Calculated properties

rhombohedral ZnAl$_2$Se$_3$S (#166) by r2SCAN+rVV10 → calculated density 4.57 g/cm³, energy relative to competing phases 30 meV/atom, E$_{coh}$ 3.91 eV per atom
cubic MgPtBi (#216) by r²SCAN → net magnetic moment μ 0.00 μB per atom